α-cristobalite SiO2(101) with OSiMe3 and OH coverages of 2.4 and 2.4 nm⁻², surface Si atom (bonded to O and 2 C, and to C of the adsorbate; 1.4 Å below the adsorbate-free surface's top heavy atom) beside reacted CH2 (turned into C2H5 (with CH3 from the slab, on Si)), adsorbed at a surface density of 0.61 × 10¹⁴ per cm² | HSE06 ΔSCF on r2SCAN+rVV10 geometries (remark: its lab check passed, but had no case like this; one of several forms of this termination; other products may be lower) | Si 2p3/2 BE (vs. E_vac of the adsorbate-free surface, one-point calibration to experiment) 105.59 eV | ΔEB(Si 2p3/2) relative to the substrate line -2.28 eV
Cl-terminated Si(100)-(2×1) (one Cl per dimer atom), surface Si atom (bonded to 3 Si, and to C of the adsorbate; 1.9 Å below the adsorbate-free surface's top heavy atom) beside reacted C2H2 (turned into C2H2Cl (with Cl from the slab, on Si)), adsorbed at a surface density of 0.85 × 10¹⁴ per cm² | PBEsol ΔSCF on r2SCAN+rVV10 geometries (remark: other products may be lower) | Si 2p3/2 BE (vs. E_vac of the adsorbate-free surface, one-point calibration to experiment) 105.17 eV | ΔEB(Si 2p3/2) relative to the substrate line 0.16 eV
bare non-crystalline Al2O3, Si atom (bonded to 2 H and 2 Cl) of intact adsorbed SiH2Cl2, adsorbed at a surface density of 0.90 × 10¹⁴ per cm² | HSE06 ΔSCF on r2SCAN+rVV10 geometries (remark: its lab check passed, but had no case like this; one small patch, and a learned potential made the glass; at best metastable, as a reacted form is lower) | Si 2p3/2 BE (vs. E_vac of the adsorbate-free surface, one-point calibration to experiment) 108.87 eV
uncovered (100) face of Si0.5Ge0.5, reconstructed into asymmetric dimers with primitive (2×2) periodicity, surface Si atom (bonded to Si and 2 Ge, and to N of the adsorbate; 0.6 Å below the adsorbate-free surface's top heavy atom) beside intact adsorbed aniline, adsorbed at a surface density of 0.82 × 10¹⁴ per cm² | PBEsol ΔSCF on r2SCAN+rVV10 geometries (remark: one random arrangement of the alloy) | Si 2p3/2 BE (vs. E_vac of the adsorbate-free surface, one-point calibration to experiment) 104.87 eV | ΔEB(Si 2p3/2) relative to the substrate line 0.58 eV